According to HSE06+D3(BJ)-ATM, MoSTe (space group R3m, #160) has a calculated Eg of 1.11 eV.